| compound | symmetry | case | method | remark | result | expt. |
|---|---|---|---|---|---|---|
| K$_3$AuC$_4$N$_4$ | R3c | - | PBEsol | - | volume 20.0 Å³/atom | - |
| Ni$_3$In$_2$Ge | P6/mmm | - | SCAN+rVV10 | - | density of states within about 0.2 eV of the Fermi level 0.524 states/eV per atom | - |
| MgS$_2$ | R-3m | - | PBEsol | doubtful: it relaxed to a cell whose proportions differ from the given one's by over 8% | highest zone-centre vibration of the computed cell 508.8 cm⁻¹ | - |
| HfO$_2$ | P4$_2$/nmc | - | r2SCAN | - | density 10.50 g/cm³; lattice constant a 3.577 Å; lattice constant c 5.203 Å; mean distance from Hf to its 4 nearest neighbours 2.059 Å | HfO2 (tetragonal, P42/nmc): density = 10010 kg/m³ |
| WPd$_3$ | I4/mmm | P = 5 GPa | PBEsol+DMFT | - | calculated band gap 0.00 eV | - |
| Sr$_3$ZnO$_4$ | I-42m | - | PET-MAD-S 1.6 (machine-learned potential) | - | lowest optical phonon at the zone centre (negative if imaginary) 102.6 cm⁻¹ | - |
| Mg2CdZnS4 | Cm | - | vdW-DF3-opt1 | - | formation energy -1.17 eV/atom | - |
| H4 Rb4 S1 Se2 Te1 | #8 | - | HSE06 | - | formation energy -0.74 eV/atom | - |
| Ba$_3$Ca | P4/mmm | - | PBEsol | - | formation energy 0.02 eV/atom | - |
| Zr2WN3 | C2/m | - | r2SCAN+rVV10 | - | volume 11.3 Å³/atom | - |
| BaSrAg$_2$S$_2$Se | Cm | P = 2 GPa | HSE06 | - | calculated smallest direct gap 2.000 eV | - |
| ScTiZr$_6$Cu$_4$ | I4mm | +1.2% biaxial strain parallel to (001) | r2SCAN | - | density of states within about 0.4 eV of the Fermi level 0.719 states/eV per atom; energy relative to the unstrained cell 2.326 meV/atom; mean in-plane stress, positive in tension 1.645 GPa | - |
| LaYPtPd | F-43m | - | PBEsol | - | elastic constant C44 20.31 GPa; Drude plasma energy (mean over directions) 5.497 eV; resistivity times mean free path, ρλ (mean over directions) 10.10 10⁻¹⁶ Ω m²; Poisson's ratio (Hill average) 0.387; longitudinal speed of sound in a polycrystal 3.614 km/s; transverse speed of sound in a polycrystal 1.554 km/s | - |
| Cd$_2$HgZnTe$_4$ | P3m1 | - | PBEsol | - | elastic constant C33 78.63 GPa; elastic constant C44 12.65 GPa; Poisson's ratio (Hill average) 0.342; longitudinal speed of sound in a polycrystal 3.143 km/s; transverse speed of sound in a polycrystal 1.541 km/s; elastic Debye temperature 161.2 K | - |
| CdSnZn2Te4 | I-4 | -1.5% uniaxial strain along [001] | evGW@r2SCAN | - | calculated smallest direct gap 2.080 eV | - |
| TiW$_5$ | P-3m1 | - | SevenNet-l3i5 (machine-learned potential) | - | volume 16.1 Å³/atom | - |
| CrB-type NbB | - | +4.5% biaxial strain parallel to (010), zero out-of-plane strain | PBEsol | - | lowest optical phonon at the zone centre (negative if imaginary) 188.0 cm⁻¹ | - |
| ScCo$_2$Ag | P4/mmm | - | r2SCAN | - | magnetic moment 0.51 μB/atom | - |
| Sn$_4$Se$_3$Te | R-3m | - | r2SCAN | - | lowest optical phonon at the zone centre (negative if imaginary) -55.20 cm⁻¹ | - |
| Sc4SiSe3 | I4/mmm | +2% uniaxial strain along [100] | PBEsol | - | density of states within about 0.2 eV of the Fermi level 0.415 states/eV per atom; energy relative to the unstrained cell 4.798 meV/atom; uniaxial stress, positive in tension 3.715 GPa | - |
| Mg$_2$Y$_2$LuIn | P-3m1 | +1.5% biaxial strain parallel to (0001) | r2SCAN | - | lowest optical phonon at the zone centre (negative if imaginary) 74.10 cm⁻¹ | - |
| Mn$_2$Al$_3$ | I4/mmm | - | PBEsol | - | lattice constant a 2.978 Å; lattice constant c 14.36 Å; density 4.979 g/cm³; mean distance to the nearest neighbour 2.489 Å; mean distance from Mn to its 8 nearest neighbours 2.510 Å | - |
| KNaS | P6$_3$/mmc | - | PBEsol | - | volume 24.8 Å³/atom | - |
| TaNbPd$_2$ | P4/mmm | - | AM05 | - | density of states within about 0.2 eV of the Fermi level 0.756 states/eV per atom | - |